Calculated properties

Within HSE06, Mn substituting for Cu in ScNiCu (space group I4mm) (1 in 9) (remark: doubtful: the cells may be in different spin or electronic states, so their differences needn't come from the stated change) is found to have a density of states within about 0.4 eV of the Fermi level of 0.340 states/eV per atom.
Within HSE06, the Au-Al compound AuAl (space group Cmcm) is found to have a density of states within about 0.4 eV of the Fermi level of 0.214 states/eV per atom.
Within r2SCAN, a neutral tin vacancy (V_Sn) in Y-Nb-Sn compound YNbSn (space group P4/nmm) (supercell of 24 atoms) is found to have a density of states within about 0.4 eV of the Fermi level of 0.875 states/eV per atom.
A neutral Se-on-P antisite (site 1 of 2) in La4SbP2Se (space group P2/m) (32-atom cell) was studied in r2SCAN, where its density of states within about 0.4 eV of the Fermi level equals 0.331 states/eV per atom.
Within r2SCAN, a neutral C interstitial in LaPdGa5 (space group P4/mmm) (28-atom cell) is found to have a density of states within about 0.4 eV of the Fermi level of 0.333 states/eV per atom.
Nickel on the platinum site (Ni_Pt) (next to 1 Mn and 11 Pt) in Mn-Pt compound MnPt8 (space group I4/mmm) (1/24 substitution) was studied in r²SCAN+rVV10, where its density of states within about 0.4 eV of the Fermi level equals 1.004 states/eV per atom, its spin polarisation near the Fermi level equals 9.56 % and its largest spin moment on one atom equals 4.102 μB.
Within SCAN+rVV10, iron on the magnesium site (Fe_Mg) in MgTi2O4 (magnesium titanium oxide) (space group I4_1/amd) (1/4 substitution) is found to have a density of states within about 0.4 eV of the Fermi level of 0.467 states/eV per atom, a spin polarisation near the Fermi level of -4.67 %, a net spin moment of the cell of 2.652 μB and a largest spin moment on one atom of 3.387 μB.
Within r²SCAN+SOC, yttrium on the calcium site (Y_Ca) (next to 6 Ca and 8 Pd) in Ca-La-Pd compound Ca3LaPd4 (space group P4/mmm) (1/12 substitution) is found to have a density of states within about 0.4 eV of the Fermi level of 0.379 states/eV per atom.
Scandium on the zirconium site (Sc_Zr) (site 3 of 3) in Zr3SSe3Te2 (space group P3m1) (1/12 substitution) was studied in rev-vdW-DF2, where its density of states within about 0.4 eV of the Fermi level equals 0.223 states/eV per atom.
Within r²SCAN+D3(BJ)-ATM+SOC, the Ru-Ir compound Ru4Ir (space group R-3m) is found to have a density of states within about 0.4 eV of the Fermi level of 0.956 states/eV per atom.
Within PBEsol, copper on the iridium site (Cu_Ir) (site 1 of 2) in Ta-Ir compound TaIr (space group Pmma) (1/12 substitution) is found to have a density of states within about 0.4 eV of the Fermi level of 0.758 states/eV per atom.
Within HSE06, a neutral oxygen vacancy (V_O) (next to 2 Fe) in Sr3Fe2GaO9 (strontium iron gallium oxide) (space group P-3m1) (supercell of 45 atoms) is found to have a density of states within about 0.4 eV of the Fermi level of 0.066 states/eV per atom, a spin polarisation near the Fermi level of 95.86 %, a net spin moment of the cell of 23 μB and a largest spin moment on one atom of 3.469 μB.
Within HISS, the Mo-Rh compound Mo3Rh5 (space group Amm2) is found to have a density of states within about 0.4 eV of the Fermi level of 0.504 states/eV per atom.
Within LDA, molybdenum on the niobium site (Mo_Nb) in Nb-Mn-Pd compound NbMnPd2 (space group P4/mmm) (1/8 substitution) (remark: doubtful) is found to have a density of states within about 0.4 eV of the Fermi level of 0.633 states/eV per atom, a spin polarisation near the Fermi level of -56.10 %, a net spin moment of the cell of 13.87 μB and a largest spin moment on one atom of 2.605 μB.
the Ag-Au-Al-Sn compound Ag10Au2AlSn3 (space group Pmm2) (dopants far apart) was studied in HISS (remark: doubtful), where its density of states within about 0.4 eV of the Fermi level equals 0.220 states/eV per atom.
A bismuth atom occupying an aluminum lattice site in D03 Cu3Al (12.5% Bi) was studied in r²SCAN+SOC, where its density of states within about 0.4 eV of the Fermi level equals 0.269 states/eV per atom.
Within PBEsol, Au substituting for Pt (4-fold site) in Ca2TaPt3Si4 (space group C222) (1 in 9) is found to have a density of states within about 0.4 eV of the Fermi level of 0.415 states/eV per atom.
Hafnium on the zirconium site (Hf_Zr) in C15 ZrCo2 (space group Fd-3m) (1/8 substitution) was studied in MS-B86bl, where its density of states within about 0.4 eV of the Fermi level equals 1.218 states/eV per atom.
Gallium on the tin site (Ga_Sn) (next to 1 Ge and 3 Sn) in Sn5Ge7 (tin germanide) (space group P3) (1/15 substitution) was studied in HSE12s, where its density of states within about 0.4 eV of the Fermi level equals 0.116 states/eV per atom.
Sc3SiS2 (space group Immm) was studied in LAK, where its density of states within about 0.4 eV of the Fermi level equals 0.298 states/eV per atom.
A neutral scandium-on-iron antisite (Sc_Fe) in Sc-Fe-Al compound ScFe4Al8 (space group I4/mmm) (supercell of 26 atoms) was studied in LDA, where its density of states within about 0.4 eV of the Fermi level equals 0.618 states/eV per atom, its spin polarisation near the Fermi level equals -13.81 %, its net spin moment of the cell equals 6.839 μB and its largest spin moment on one atom equals 1.298 μB.
Within r2SCAN, ScMo2Al4 (space group I4/mmm) is found to have a density of states within about 0.4 eV of the Fermi level of 0.451 states/eV per atom.
Sb substituting for Si (site 2 of 3) in Fe11Si5 (space group Pm-3m) (10% Sb) was studied in mTASK, where its density of states within about 0.4 eV of the Fermi level equals 0.602 states/eV per atom, its spin polarisation near the Fermi level equals -51.24 %, its net spin moment of the cell equals 50.04 μB and its largest spin moment on one atom equals 2.754 μB.
Within r2SCAN, a neutral gold-on-copper antisite (Au_Cu) in Ba-Au-Cu compound BaAuCu (space group P-6m2) (supercell of 24 atoms) (remark: doubtful) is found to have a density of states within about 0.4 eV of the Fermi level of 0.391 states/eV per atom.